Computed values

Crystal  Space group  System  Functional  Remark  Result
amorphous In-Ga oxide (In:Ga = 1:2)  -  Ga atom (bonded to 4 O and 1 H; to 4 O without the defect; 1.89 Å from the defect) at interstitial H (charge -1; as H on metal; nearest metals Ga at 1.5 Å, Ga at 1.9 Å, Ga at 2.8 Å, In at 3.0 Å and Ga at 3.1 Å)  r2SCAN  such values missed their lab check; a learned potential made the glass; usually not the lowest form at this charge  ⁷¹Ga quadrupole coupling C_Q (eQV_zz/h) 19.0 MHz; asymmetry parameter η of the electric field gradient tensor 0.12
bare Ta(110) slab  -  C atom (in C5H5Ru; bonded to H, 2 C and Ru; one of 5 alike) of the adsorbed product of the step RuCp2 → Ru(C5H5)* + C5H5*, coverage = 0.81/nm2  r2SCAN+rVV10  the product may have lower forms  C-H bond distance 1.08 Å; shortest C–C bond 1.42 Å; maximum C–C bond length 1.43 Å; C-Ru bond distance 2.31 Å; height above the topmost non-hydrogen atom of the adsorbate-free surface 3.8 Å
reaction Mo(PhEt)2* → Mo(PhEt)* + PhEt* on Mo(110) precovered with 9.1 NH per nm²  -  1.75 nm² cell, PhEt: ethylbenzene  r2SCAN+rVV10//rev-vdW-DF2  the same calculation in rev-vdW-DF2 missed its lab check on clean surfaces' barriers; the layer has a lower arrangement that the search missed; the path may rise further; only an estimate, as no saddle converged  transition-state level on the energy profile, with the gas-phase reactant as zero 0.50 eV
ordered In₀.₇₅Al₀.₂₅As  P-43m  Li interstitial, ordered compound, μi set to the pure elements  r2SCAN+rVV10 with HSE06 band edges  a lower state may be missing; not checked against measurements  formation energy for EF in the middle of the band gap -1.01 eV; thermodynamically stable charge state at EF = E_VBM + Eg/2 1 e
amorphous phase of GeSe  -  reaction Ge-Ge + NH3 → Ge-NH2 + H-Ge of one molecule with one Ge-Ge bond, at a representative 2.6 Å bond whose attacked Ge binds 3 Se and 1 Ge and whose leaving Ge binds 2 Se and 1 Ge at 94° and 103° to the bond  r2SCAN+rVV10  not checked against measurements; a learned potential made the glass; other bonds change too  ΔE(free molecule + empty glass → pre-reaction complex) 0.35 eV
atomic O adsorbed on Ru(10-15) precovered with 11.8 O per nm²  -  1.35 nm² cell  rev-vdW-DF2  this method missed its lab check on clean surfaces; the layer rearranges into a higher form than its reference, and a lower one may exist; the search may have missed a lower arrangement of the layer  formation energy with H₂O(g) and H₂(g) as reference states 0.94 eV; shift in adsorption energy vs. the clean surface (positive if weaker) 1.72 eV
acid hydrolysis of the Sn–N bond by aqueous H₃O⁺ in the SnF₃-NHSn(OH)₃ cluster model of an oxidized tin nitride surface  -  hydrolysis in 1 M etchant with 3 extra explicit solvent waters  ωB97M-V/C-PCM//B3LYP-D4  this method missed its lab check; includes the metal's uptake of water; the metal may hold too few waters; forms with a further bridge, which can be much lower, were left out  G_rel of the reactant complex (RC) at 25 °C, with the infinitely separated reactants set to zero -179.9 kJ/mol; Gibbs free energy of the TS relative to separated reactants, Sn-N cleavage with H transfer, at 25 °C -83.2 kJ/mol; ΔG of the product complex vs. separated reactants (25 °C) -187.1 kJ/mol
amorphous phase of La₂Si₂O₇  -  reaction La-O + H2S → La-SH + H-O of one molecule with one La-O bond, one La–O bond (2.41 Å, chosen for a low saddle-point energy), La under attack 7-fold coordinated by O, leaving O shared by 1 Si and 2 La at 97° and 121° to the bond  PBE0-D3(BJ) on r2SCAN+rVV10 geometries  not checked against measurements; a learned potential made the glass; other bonds change too; the search is unsure in glasses with a metal  ΔE(free molecule + empty glass → pre-reaction complex) -0.65 eV
zinc blende gallium arsenide  -  Si–O defect pair (Si_Ga–O_As), charge 0, Cs symmetry, local vibrational mode: the highest of 4, shared by the defect's O and Si  PBEsol at r2SCAN's lattice  -  harmonic vibrational frequency (64-site supercell, single k-point) 841 cm-1
niobium nitride  P-6m2  Bi incorporated on the N sublattice, rich limits from the elemental reference phases or the onset of spontaneous vacancy formation, neglecting secondary compound phases  PBEsol on r2SCAN geometries  not checked against measurements  heat of solution of bulk bismuth at the Nb-rich limit 9.86 eV; heat of solution of bulk bismuth at the N-rich limit 12.52 eV
surface reaction SiH₂I₂* → SiHI₂* + H* on the silicon-terminated (111) face of C54-phase TiSi₂ at an initial CH₃CH(CH₃)O coverage of 4.4 per nm²  -  1.36 nm² surface supercell  harmonic transition-state theory on optB88-vdW//rev-vdW-DF2  the same calculation in rev-vdW-DF2 missed its lab check on clean surfaces' barriers; the surface itself rearranges; the layer rearranges into a higher form than its reference, and a lower one may exist; the layer has a lower arrangement that the search missed; counts from the reactant's rearranged layer; the top may be too high, as its layer is in a higher form than the reactant's; the search may have missed a lower arrangement of the layer  log10(k_rev/s⁻¹) at 300 °C, per site at unit coverages 1.2
bare β-Ga2O3(010)  -  ordered monolayer of the amine C18H39N (R-NH2 → RNH2*, R = octadecyl), 4.37 molecules per nm², 3 per cell  r2SCAN+rVV10 on rev-vdW-DF2 geometries  not checked against measurements; the uncoated surface has a lower, rebuilt form; includes a rearrangement of the surface  energy change per molecule on reaction of the gas with the uncoated surface (negative if energy is released) -3.13 eV
hexagonal lanthanum oxide  P-3m1  interstitial O, total magnetic moment 1 μB for q = +1 and 0 μB for q = 0  DD-r2SCAN  one charge is never the lowest (negative U); such values missed their lab check  vertical emission energy for radiative electron capture at charge state +1 3.75 eV
e + MoCl₅(OH) → Cl + MoCl₄(OH)+ + 2e (dissociative ionization, gas phase)  -  -  CCSD(T)//ωB97X-D3(BJ)  not checked against measurements; some of this molecule's thresholds have a large triples correction  thermochemical reaction threshold ΔE(0 K) 10.25 eV
monoclinic hafnium oxide  -  B incorporated on the Hf sublattice, defect charge +3, off-center B resembling an interstitial next to a vacancy, scattering by free carriers excluded, 1e20 defects per cm³, mean over crystal directions  r2SCAN + T-matrix and Boltzmann transport  this method missed its lab check on dopants that give free carriers; the defect's scattering is probably a little low; the host's anharmonic force constants fit less well than usual  κL (300 K, defect IFC perturbation only) 8.63 W m-1 K-1
ligand-dissociation step Pt(cyclo[CH₂CH₂CHCHCH₂CHCHCH])* ⟶ Pt* + cyclo[CH₂CH₂CHCHCH₂CHCHCH]* at the Pt(111) surface  -  -  harmonic transition-state theory on rev-vdW-DF2  this method missed its lab check on barriers; the saddle has no imaginary mode on a rigid slab; the barrier may be too low, as DFT didn't follow the whole path; the barrier may be far too high, as the path may not begin at the reactant's lowest pose; DFT didn't follow the whole path  log10(k1/s⁻¹), forward step, T = 200 °C -1.3; log10(k1/s⁻¹), forward step, T = 300 °C 1.2; log10(k1/s⁻¹), forward step, T = 400 °C 2.9; log10(k_rev/s⁻¹) at 300 °C, per site at unit coverages 5.8